Simulation summary

1. Ga5Hf3 (Pmmm): HSE12 (remark: without LO-TO splitting) highest zone-center phonon frequency 220 cm⁻¹
2. Hf2Sn (I4/mcm): hybrid DFT (HSE06) density of states within about 0.2 eV of the Fermi level 0.332 states/eV per atom